Calculated properties

Within ωB97M-V/SMD//B3LYP-D4, the first transition state in the aqueous cleavage of the As-O bond of As(OH)2-OAs(OH)2 (a cluster model of the native oxide of a III-V compound of As) by F⁻ (3 further explicit waters, etchant at 1 mol/L, associative path; at this point: As-F forms) (remark: the vibrations don't confirm a saddle) is found to have a As-O Wiberg bond order (bond to the leaving group) of 0.71, an intrinsic atomic orbital charge on the central As of 1.33 e, an intrinsic atomic orbital charge on the leaving O of -0.90 e and a As-F Wiberg bond order (forming bond) of 0.13.

Within ωB97M-V/SMD//B3LYP-D4, the second transition state in the aqueous cleavage of the As-O bond of As(OH)2-OAs(OH)2 (a cluster model of the native oxide of a III-V compound of As) by F⁻ (3 further explicit waters, etchant at 1 mol/L, associative path; at this point: As-O breaks) is found to have a As-O Wiberg bond order (bond to the leaving group) of 0.03, an intrinsic atomic orbital charge on the central As of 1.42 e and an intrinsic atomic orbital charge on the leaving O of -1.00 e.

the second transition state in the aqueous cleavage of the As-O bond of As(OH)2-OAs(OH)2 (a cluster model of the native oxide of a III-V compound of As) by acid hydrolysis with H3O⁺ (3 further explicit waters, etchant at 1 mol/L, associative path; at this point: As-O breaks and H transfer) was studied in ωB97M-V/SMD//B3LYP-D4, where its As-O Wiberg bond order (bond to the leaving group) equals 0.10, its intrinsic atomic orbital charge on the central As equals 1.40 e and its intrinsic atomic orbital charge on the leaving O equals -0.84 e.